formula  symmetry  system  theory  remark  result
Cu2ZnPbSe4  #82  at p = 4 GPa  r²SCAN  -  lowest optical phonon at the zone centre (negative if imaginary) 51.79 cm⁻¹
MgLuCuP2  #156  -  r²SCAN  -  density 5.883 g/cm³; mean distance to the nearest neighbour 2.497 Å; lattice constant a 3.969 Å; lattice constant c 6.719 Å; mean distance from the Lu site to its 12 nearest neighbours 3.055 Å
TiNbAl4  F-43m  -  MACE-MPA-0 (machine-learned potential)  -  longitudinal speed of sound in a polycrystal 8.161 km/s; transverse speed of sound in a polycrystal 4.631 km/s; elastic Debye temperature 607.0 K
Ba6Sr2MgCa3  #44  -  optB88-vdW  doubtful: it includes the strain energy of another functional's geometry  formation energy 0.03 eV/atom
In4PAsSb2  Amm2  -  r²SCAN  -  formation energy -0.27 eV/atom
Cu2ZnPbO4  #12  -  LDA  doubtful: it includes the strain energy of another functional's geometry  formation energy -1.08 eV/atom
KBeSb  #194  -  r²SCAN  -  calculated smallest direct gap 1.530 eV
LaFeGe3  I4mm  -  PBEsol  without LO-TO splitting  highest zone-center phonon frequency 315 cm-1
ordered La2Si1.5Ge0.5O7  #6  at the lattice parameters of Y4Si3GeO14  r²SCAN  -  mean distance to the nearest neighbour 1.743 Å; mean distance from the La site to its 7 nearest neighbours 2.397 Å
ScBr3  #221  -  r2SCAN+D3(BJ)  without LO-TO splitting  highest zone-center phonon frequency 178 cm-1
Ti6In2O  #225  -  LDA  -  lowest optical phonon at the zone centre (negative if imaginary) 117.2 cm⁻¹
ordered Ba0.5Sr0.5HfO3  #146  -  r²SCAN  -  calculated smallest direct gap 5.162 eV
InGa5As3Sb3  #156  under biaxial strain of +2.4% in the (0001) plane, other dimensions fixed  PET-MAD-S 1.6 (machine-learned potential)  without LO-TO splitting  highest zone-center phonon frequency 252 cm-1
Au2ZnSiTe4  #121  -  HSE06  doubtful: the gap is so narrow that the bands may be inverted  hole mass (harmonic mean over directions) 0.083 m_e
SrPdIrGe2  #119  -  PET-OMat-S (machine-learned potential)  -  formation energy -0.64 eV/atom
ScPt6In  P4/mmm  -  HSE06  -  density of states within about 0.2 eV of the Fermi level 0.521 states/eV per atom